First-principles data

compound & space group & system & theory & remark & result \\
\hline
TeSbBr & P3m1 & on the lattice of TeAsBr & rev-vdW-DF2 & - & lowest optical phonon frequency at Γ (imaginary shown as negative) 87.30 cm^-1 \\
FeMoV$_2$ & Fm$\bar{3}$m, #225 & - & PBEsol & - & lowest optical phonon frequency at Γ (imaginary shown as negative) 228.2 cm^-1 \\
rhombohedral TiBaO$_3$ & - & +1.5% uniaxial strain along [11-20] & PBEsol & - & lowest optical phonon frequency at Γ (imaginary shown as negative) 73.45 cm^-1 \\
Na2YBiTe4 & P2/m & +2% biaxial strain in the (100) plane & r²SCAN & - & lowest optical phonon frequency at Γ (imaginary shown as negative) 39.17 cm^-1; average ε$_∞$ 8.517; orientationally averaged refractive index in the long-wavelength limit 2.918 \\
AlIn$_3$Sb$_3$As & Cm, #8 & - & PET-OMat-S (machine-learned potential) & - & lowest optical phonon frequency at Γ (imaginary shown as negative) 45.51 cm^-1 \\
YLaCN$_2$O$_2$ & P3m1, #156 & at 20 GPa & PBEsol & - & lowest optical phonon frequency at Γ (imaginary shown as negative) 95.93 cm^-1 \\
Al2Se2ClBr & Cm & - & PET-OMAD-S+D3(BJ) (machine-learned potential) & doubtful: it relaxed to a cell whose proportions differ from the given one's by over 8% & lowest optical phonon frequency at Γ (imaginary shown as negative) 40.72 cm^-1 \\
Mg$_4$HgSe$_2$Te$_3$ & R3m, #160 & - & SevenNet-0 (machine-learned potential) & - & lowest optical phonon frequency at Γ (imaginary shown as negative) 23.33 cm^-1 \\
CdPt$_2$Sc & I$\bar{4}$m2, #119 & - & MACE-MPA-0 (machine-learned potential) & - & lowest optical phonon frequency at Γ (imaginary shown as negative) 74.93 cm^-1 \\
NiPt$_2$Mo & P4/mmm, #123 & - & SevenNet-l3i5 (machine-learned potential) & - & lowest optical phonon frequency at Γ (imaginary shown as negative) 85.67 cm^-1 \\
SnBa$_2$Ge & Amm2, #38 & +1.5% biaxial strain in the (001) plane & r²SCAN & - & lowest optical phonon frequency at Γ (imaginary shown as negative) 64.00 cm^-1 \\
Ag$_3$SO$_4$F & P$\bar{4}$3m, #215 & at 16 GPa & PET-MAD-S 1.6 (machine-learned potential) & - & lowest optical phonon frequency at Γ (imaginary shown as negative) -68.69 cm^-1 \\
CuSiO$_3$ & Pmma, #51 & -3% uniaxial strain along [010] & PET-OMat-S+D3(BJ) (machine-learned potential) & not the ground state & lowest optical phonon frequency at Γ (imaginary shown as negative) 72.88 cm^-1 \\
PdRhWV & Pmmm, #47 & - & HSE06 & - & lowest optical phonon frequency at Γ (imaginary shown as negative) 125.4 cm^-1 \\
MgRb$_2$SiS$_4$ & I$\bar{4}$2m, #121 & - & PBEsol & - & lowest optical phonon frequency at Γ (imaginary shown as negative) 56.14 cm^-1; average ε$_∞$ 4.154; orientationally averaged refractive index in the long-wavelength limit 2.038; birefringence n$_∥$ − n$_⊥$ relative to the optic axis 0.101 \\
VNa$_2$KO$_4$ & I$\bar{4}$2m, #121 & at 7.5 GPa & PET-MAD-S 1.6 (machine-learned potential) & - & lowest optical phonon frequency at Γ (imaginary shown as negative) 147.4 cm^-1 \\
Zr$_2$Hf$_2$CN$_3$ & Cmmm, #65 & - & PBEsol & - & lowest optical phonon frequency at Γ (imaginary shown as negative) 116.1 cm^-1; electron-phonon coupling constant λ 0.526; electronic MFP λ$_e$ (T = 300 K) 7.693 nm \\
Cd5HgSe4Te2 & P3m1 & +4.5% uniaxial strain along [11-20] & PBEsol & - & lowest optical phonon frequency at Γ (imaginary shown as negative) 16.93 cm^-1 \\
Ag$_2$B$_2$STe$_2$Se & C2, #5 & - & PET-MAD-S 1.6 (machine-learned potential) & - & lowest optical phonon frequency at Γ (imaginary shown as negative) 23.90 cm^-1 \\
RhLiS$_2$ & P$\bar{3}$m1, #164 & +3% shear strain between [0001] and [1-100] & r²SCAN & - & lowest optical phonon frequency at Γ (imaginary shown as negative) 152.9 cm^-1; average ε$_∞$ 11.66; orientationally averaged refractive index in the long-wavelength limit 3.415 \\
Ga$_2$In$_2$AsP$_3$ & R3m, #160 & - & r²SCAN & - & lowest optical phonon frequency at Γ (imaginary shown as negative) 44.42 cm^-1 \\
Mg$_3$CdS$_2$Te$_2$ & Pm, #6 & - & PBEsol & - & lowest optical phonon frequency at Γ (imaginary shown as negative) 37.76 cm^-1 \\
InSiS$_3$ & P$\bar{3}$1m, #162 & +1% biaxial strain in the (0001) plane, other dimensions held & LDA & - & lowest optical phonon frequency at Γ (imaginary shown as negative) 51.40 cm^-1 \\
SrCr2C2 & I4/mmm & +1% biaxial strain in the (001) plane, other dimensions held & PET-OMat-S (machine-learned potential) & - & lowest optical phonon frequency at Γ (imaginary shown as negative) -70.62 cm^-1 \\
Nb$_2$YLaO$_8$ & I$\bar{4}$, #82 & - & PBEsol & - & lowest optical phonon frequency at Γ (imaginary shown as negative) 88.47 cm^-1; average ε$_∞$ 4.826; orientationally averaged refractive index in the long-wavelength limit 2.197; birefringence n$_∥$ − n$_⊥$ relative to the optic axis -0.060 \\
Sc$_3$Sb$_2$Se & Immm, #71 & - & PBEsol & - & lowest optical phonon frequency at Γ (imaginary shown as negative) 58.79 cm^-1 \\
WMoTa$_{10}$ & C2/m, #12 & +1.5% biaxial strain in the (001) plane & r²SCAN & - & lowest optical phonon frequency at Γ (imaginary shown as negative) 61.89 cm^-1 \\
AgRuNb$_2$ & P4/mmm, #123 & on the lattice of Nb2RuNi & HISS & - & lowest optical phonon frequency at Γ (imaginary shown as negative) 170.6 cm^-1 \\
Pd4InGaAl4 & C2/m & - & PBEsol & - & lowest optical phonon frequency at Γ (imaginary shown as negative) 56.68 cm^-1 \\
In2Si4O11 & P-1 & - & rVV10 & - & lowest optical phonon frequency at Γ (imaginary shown as negative) -219.5 cm^-1 \\
δ-Al$_3$Pd$_2$ & - & at 4.5 GPa & MEAM (force field) & - & lowest optical phonon frequency at Γ (imaginary shown as negative) 98.17 cm^-1 \\
ZrTi2Ni3Si3 & P3m1 & -1.5% biaxial strain in the (0001) plane & PBEsol & - & lowest optical phonon frequency at Γ (imaginary shown as negative) 124.6 cm^-1 \\